DFT results

According to PBEsol+DMFT, Mo3VSe4Te4 [Pm] (-4.5% uniaxial strain along [010]) has a maximum long-time d-shell magnetic moment in the paramagnetic phase of 0.503 Bohr magnetons, a largest instantaneous d-shell moment m_inst of 1.921 Bohr magnetons and a quasiparticle mass enhancement of 1.323.

According to PBEsol+DMFT, Al5 Cu1 Mn4 [P4/mmm] has a maximum long-time d-shell magnetic moment in the paramagnetic phase of 2.254 Bohr magnetons and a largest instantaneous d-shell moment m_inst of 2.754 Bohr magnetons.

According to PBEsol+DMFT, FePt2Ni8 [C2/m] has a maximum long-time d-shell magnetic moment in the paramagnetic phase of 2.620 Bohr magnetons and a largest instantaneous d-shell moment m_inst of 2.822 Bohr magnetons.

At the PBEsol+DMFT level, Fe5Co2Ni [P42/mmc] shows a maximum long-time d-shell magnetic moment in the paramagnetic phase of 2.185 Bohr magnetons and a largest instantaneous d-shell moment m_inst of 2.544 Bohr magnetons.

According to PBEsol+DMFT, Co1 Pd1 [R-3m] (P = 12 GPa) has a maximum long-time d-shell magnetic moment in the paramagnetic phase of 1.789 Bohr magnetons and a largest instantaneous d-shell moment m_inst of 1.930 Bohr magnetons.

At the PBEsol+DMFT level, C1 Fe1 La1 N1 [P4/nmm] (P = 20 GPa) shows a maximum long-time d-shell magnetic moment in the paramagnetic phase of 0.203 Bohr magnetons, a largest instantaneous d-shell moment m_inst of 1.712 Bohr magnetons and a quasiparticle mass enhancement of 1.355.

At the PBEsol+DMFT level, Fe5Sn [P-3m1] (-3% biaxial strain in the (0001) plane) shows a maximum long-time d-shell magnetic moment in the paramagnetic phase of 2.183 Bohr magnetons and a largest instantaneous d-shell moment m_inst of 2.515 Bohr magnetons.

According to PBEsol+DMFT, Au1 Ca1 Fe1 Si2 [I-4m2] (remark: not the ground state) has a maximum long-time d-shell magnetic moment in the paramagnetic phase of 1.213 Bohr magnetons, a largest instantaneous d-shell moment m_inst of 2.012 Bohr magnetons and a quasiparticle mass enhancement of 2.495.

At the PBEsol+DMFT level, Mn3Co3Ni2 [Immm] (+3% biaxial strain in the (100) plane) shows a maximum long-time d-shell magnetic moment in the paramagnetic phase of 3.228 Bohr magnetons and a largest instantaneous d-shell moment m_inst of 3.461 Bohr magnetons.

According to PBEsol+DMFT, Al1 Cr1 Ga2 Rh4 [P4/mmm] has a maximum long-time d-shell magnetic moment in the paramagnetic phase of 3.571 Bohr magnetons and a largest instantaneous d-shell moment m_inst of 3.782 Bohr magnetons.

At the PBEsol+DMFT level, LaNiAs2 [P4/nmm] (+2% biaxial strain in the (001) plane, other dimensions held) shows a maximum long-time d-shell magnetic moment in the paramagnetic phase of 0.099 Bohr magnetons, a largest instantaneous d-shell moment m_inst of 1.008 Bohr magnetons and a quasiparticle mass enhancement of 1.212.

At the PBEsol+DMFT level, Co4 Hf1 Sc3 [Pmmm] ((001) biaxial strain, ε = -0.75%) shows a maximum long-time d-shell magnetic moment in the paramagnetic phase of 0.262 Bohr magnetons, a largest instantaneous d-shell moment m_inst of 1.422 Bohr magnetons and a quasiparticle mass enhancement of 1.497.